DFT results

HgZn3S3Se in P3m1 by PET-OMAD-S (machine-learned potential) → C44 22.81 GPa, ν_VRH 0.328, polycrystalline longitudinal sound velocity 4.284 km s⁻¹, polycrystalline shear wave velocity 2.169 km s⁻¹, Debye temperature from elastic constants 260.6 K